Simulation summary

* PtGaSi (space group F4̄3m): DFT (r2SCAN) formation energy from the elements -0.54 eV atom⁻¹
* Cu2ZrSe2S (space group C2/m): DFT (r2SCAN) elastic tensor component C11 104 GPa, elastic tensor component C12 35.8 GPa, elastic tensor component C13 34.8 GPa, elastic tensor component C22 116 GPa, elastic tensor component C23 33.1 GPa, elastic tensor component C33 62.2 GPa